Compound & Case & Method & Remark & Result \\
\hline
amorphous SiO₂ surface with an OH density of 4.1 nm⁻² & hydridodimethylaluminium adsorbed on a full inhibitor layer of (dimethylamino)trimethylsilane (bound by SiMe3(NMe2) + H* → SiC3H9* + C2H7N; 2.8 per nm²), less one molecule per cell,, 1.45 nm² supercell & transition-state theory on ωB97M-V//r2SCAN+rVV10 & not checked against measurements; one patch of a glass that a learned potential made; the slab has a lower form; with estimated vibrations & activation energy for molecular desorption from the Arrhenius equation at 250 °C 0.93 eV; log10(k_des/s⁻¹) for molecular desorption at 150 °C 7.8; log10(k_des/s⁻¹) for molecular desorption at 250 °C 10.0; log10(k_des/s⁻¹) for molecular desorption at 350 °C 11.4 \\
amorphous HfO₂ surface with an OH density of 6.7 nm⁻² & trichloro(cyclopentadienyl)hafnium adsorbed on a full inhibitor layer of butanethiol (bound by BuSH + OH* → C4H9S* + H2O; 3.3 per nm²), less one molecule per cell,, 1.19 nm² supercell & transition-state theory on optB88-vdW//r2SCAN+rVV10 & not checked against measurements; one patch of a glass that a learned potential made; with estimated vibrations & activation energy for molecular desorption from the Arrhenius equation at 250 °C 1.58 eV; log10(k_des/s⁻¹) for molecular desorption at 150 °C -0.4; log10(k_des/s⁻¹) for molecular desorption at 250 °C 3.2; log10(k_des/s⁻¹) for molecular desorption at 350 °C 5.7 \\
bare tungsten(110) & (diisopropylamino)silane adsorbed on a full inhibitor layer of aniline (bound by aniline → C6H6N* + ½ H2; 2.7 per nm²), 1.48 nm² supercell & transition-state theory on rev-vdW-DF2//r2SCAN+rVV10 & not checked against measurements; the inhibitors move aside, over an unknown barrier; with estimated vibrations & activation energy for molecular desorption from the Arrhenius equation at 250 °C 1.46 eV; log10(k_des/s⁻¹) for molecular desorption at 150 °C 1.3; log10(k_des/s⁻¹) for molecular desorption at 250 °C 4.7; log10(k_des/s⁻¹) for molecular desorption at 350 °C 6.9 \\
AlN(0001), with NH2 on three in four of the top Al atoms and NH3 on the rest, carrying the product of RuCpEt(CO)2 → Ru(C5H5)Et(CO)* + CO & H2 adsorbed, 1.00 nm² supercell & transition-state theory on HSE06-D3(BJ)//r2SCAN+rVV10 & not checked against measurements; the polar slab has an unscreened field; the precursor's own reaction is doubtful & activation energy for molecular desorption from the Arrhenius equation at 250 °C 0.01 eV; log10(k_des/s⁻¹) for molecular desorption at 150 °C 12.2; log10(k_des/s⁻¹) for molecular desorption at 250 °C 12.2; log10(k_des/s⁻¹) for molecular desorption at 350 °C 12.2; log10(k_des/s⁻¹) for molecular desorption at 450 °C 12.2 \\
TiN(111), with a full layer of O in the places of the next N, and H on one O in three, carrying the product of O-H* + Ru(EtCp)(NC4H4) → O-Ru(EtCp)* + pyrrole & H2 adsorbed, 0.93 nm² cell & transition-state theory on rev-vdW-DF2//r2SCAN+rVV10 & not checked against measurements; the precursor's own reaction is doubtful & activation energy for molecular desorption from the Arrhenius equation at 250 °C 0.02 eV; log10(k_des/s⁻¹) for molecular desorption at 150 °C 12.8; log10(k_des/s⁻¹) for molecular desorption at 250 °C 12.9; log10(k_des/s⁻¹) for molecular desorption at 350 °C 12.9; log10(k_des/s⁻¹) for molecular desorption at 450 °C 12.9 \\
bare ruthenium(0001) & TiI4 adsorbed on a full inhibitor layer of butanethiol (bound by BuSH → C4H9S* + ½ H2; 5.7 per nm²), less one molecule per cell,, 1.57 nm² supercell & transition-state theory on rev-vdW-DF2//r2SCAN+rVV10 & not checked against measurements; the adsorbed precursor is ionized, so this holds only at about one per cell; with estimated vibrations & activation energy for molecular desorption from the Arrhenius equation at 400 °C 0.73 eV; log10(k_des/s⁻¹) for molecular desorption at 250 °C 10.3; log10(k_des/s⁻¹) for molecular desorption at 400 °C 11.9; log10(k_des/s⁻¹) for molecular desorption at 550 °C 12.9 \\
amorphous WO3 with 4.1 OH per nm² (a model of tungsten's native oxide), carrying the product of Mo(PhEt)2 → Mo(PhEt)* + PhEt & H2 adsorbed, 1.46 nm² supercell & transition-state theory on optB88-vdW//r2SCAN+rVV10 & not checked against measurements; one patch of a glass that a learned potential made; the precursor's own reaction is doubtful & activation energy for molecular desorption from the Arrhenius equation at 250 °C 0.05 eV; log10(k_des/s⁻¹) for molecular desorption at 150 °C 12.5; log10(k_des/s⁻¹) for molecular desorption at 250 °C 12.7; log10(k_des/s⁻¹) for molecular desorption at 350 °C 12.7; log10(k_des/s⁻¹) for molecular desorption at 450 °C 12.8 \\
amorphous TiO2 with 4.1 OH per nm² & TiCl4 adsorbed on a full inhibitor layer of (dimethylamino)trimethylsilane (bound by SiMe3(NMe2) + H* → SiC3H9* + C2H7N; 3.4 per nm²), less one molecule per cell,, 1.46 nm² cell & transition-state theory on r2SCAN+rVV10 & not checked against measurements; it binds more strongly between the inhibitors; one patch of a glass that a learned potential made; rates may be too high at low temperature; with estimated vibrations & activation energy for molecular desorption from the Arrhenius equation at 250 °C 1.11 eV; log10 of the frequency factor for molecular desorption in s⁻¹ at 250 °C 18.1; log10(k_des/s⁻¹) for molecular desorption at 150 °C 4.8; log10(k_des/s⁻¹) for molecular desorption at 250 °C 7.4; log10(k_des/s⁻¹) for molecular desorption at 350 °C 9.1 \\